Relaxed structures from a DFT study of Lu on Hf's site next to Sn on Hf's site in HfO2 (P21/c)

They can include metastable forms, forms that only their symmetry keeps from distorting, and reference structures, such as a clean host or a free molecule. Many lattices were held, and may come from another functional. Learned potentials proposed many of the starting structures, and made any amorphous part.

A supercell with the defect (46 Hf, 1 Lu, 96 O and 1 Sn atoms, net moment 1 μB), relaxed in HSE06:
144
Lattice="-4.2489 10.3633 -5.2169 4.2489 10.3633 5.2169 11.0918 -5.1816 -5.2374" pbc="T T T"
Lu 7.769 5.353 -8.946
O 6.135 6.537 -7.917
O 6.612 3.779 -7.714
O 6.661 9.032 -7.732
O 8.48 0.88 -7.057
O 3.36 6.036 -7.036
O 8.517 6.056 -6.982
O 8.471 11.236 -7.049
Hf 5.096 4.961 -6.767
Hf 5.088 10.142 -6.765
Hf 7.295 2.363 -6.313
Hf 7.297 7.539 -6.319
Hf 2.216 7.551 -6.325
O -1.248 8.644 -6.055
O 9.006 -1.702 -6.033
O 3.909 3.457 -6.034
O 9.005 3.468 -6.011
O 3.905 8.641 -6.035
O 9.014 8.644 -6.027
O 10.824 -3.897 -5.395
O 10.847 1.248 -5.362
O 0.622 6.398 -5.364
O 10.828 11.592 -5.363
O 5.735 1.253 -5.345
O 5.733 6.431 -5.331
O 10.871 6.457 -5.309
O 0.637 11.602 -5.349
O 5.731 11.617 -5.348
O 6.217 3.924 -5.113
O 1.082 9.053 -5.067
O 6.208 9.104 -5.122
O -2.129 12.131 -4.47
O 8.042 1.707 -4.423
O 2.931 6.895 -4.437
O 8.038 6.905 -4.416
O 2.931 12.091 -4.435
O 8.035 12.079 -4.434
Sn -0.476 7.824 -4.307
Hf 4.654 2.805 -4.154
Hf 4.654 13.165 -4.158
Hf 9.754 13.161 -4.158
Hf 9.779 -2.398 -4.147
Hf 9.747 2.805 -4.134
Hf 4.644 7.992 -4.147
Hf 9.75 7.991 -4.14
Hf -0.465 13.184 -4.148
Hf 6.874 0.206 -3.698
Hf 11.976 0.204 -3.709
Hf 1.782 5.385 -3.697
Hf 6.862 5.399 -3.703
Hf 11.992 5.41 -3.687
Hf 1.742 10.612 -3.715
Hf 6.865 10.577 -3.709
Hf 11.96 10.561 -3.711
Hf 6.875 15.758 -3.709
O 8.59 -0.885 -3.42
O 3.488 4.32 -3.428
O 8.583 4.316 -3.423
O 3.455 9.494 -3.427
O 8.58 9.492 -3.42
O 3.471 14.674 -3.439
O 8.589 14.674 -3.433
O -1.258 9.398 -3.324
O 0.226 6.623 -2.76
O 5.305 1.333 -2.736
O 10.413 1.33 -2.743
O 5.298 6.523 -2.731
O 10.41 6.518 -2.726
O 0.201 11.749 -2.709
O 5.3 11.694 -2.742
O 10.405 11.665 -2.746
O 5.309 16.88 -2.739
O 5.776 -1.334 -2.487
O 5.784 3.846 -2.51
O 10.883 3.846 -2.5
O 0.662 3.883 -2.501
O 5.77 9.029 -2.515
O 10.891 9.023 -2.506
O 0.675 14.244 -2.491
O 5.778 14.203 -2.517
O 0.747 9.189 -2.352
O 2.5 0.87 -1.829
O 7.613 0.862 -1.819
O 2.489 6.043 -1.811
O 7.6 6.046 -1.811
O 12.724 6.062 -1.823
O 7.604 11.227 -1.82
O 2.505 11.255 -1.829
O 2.498 16.417 -1.826
Hf 4.211 10.158 -1.55
Hf 4.206 15.309 -1.568
Hf 4.204 -0.213 -1.54
Hf -0.92 4.954 -1.523
Hf 4.23 4.968 -1.534
Hf 9.326 4.969 -1.537
Hf 9.323 10.148 -1.539
Hf -0.914 15.316 -1.526
Hf -0.906 10.183 -1.404
Hf 1.335 2.381 -1.08
Hf 6.442 2.374 -1.104
Hf 11.547 2.376 -1.101
Hf 1.331 7.526 -1.052
Hf 6.434 7.559 -1.096
Hf 11.544 7.557 -1.088
Hf 6.442 12.741 -1.097
Hf 1.324 12.754 -1.088
Hf 1.258 17.913 -1.131
O 3.057 3.481 -0.836
O 8.161 3.451 -0.826
O 13.237 3.476 -0.822
O 8.152 8.637 -0.818
O 3.014 8.661 -0.809
O 3.045 13.826 -0.815
O 4.864 6.444 -0.122
O 9.98 6.437 -0.125
O 4.873 11.622 -0.133
O 0.201 19.397 0.041
O 0.234 3.926 0.113
O 5.361 3.929 0.096
O 10.457 3.927 0.101
O 5.337 9.112 0.088
O 10.455 9.104 0.107
O 0.233 14.277 0.12
O 5.359 14.285 0.1
O 0.224 9.105 0.16
O 2.067 6.895 0.793
O 7.17 6.91 0.792
O 12.291 6.902 0.785
O 2.083 12.082 0.796
O 7.181 12.089 0.787
O 2.006 17.255 0.769
Hf 3.783 8.003 1.068
Hf 8.891 7.986 1.072
Hf 3.792 13.174 1.074
Hf 5.999 5.4 1.516
Hf 6.003 10.587 1.506
O 2.611 4.321 1.801
O 2.603 9.49 1.812
O 7.726 9.5 1.788
O 2.613 14.685 1.798
O 4.424 6.53 2.48
O 4.452 11.712 2.475
O 4.917 9.039 2.685
Hf 3.353 10.151 3.694
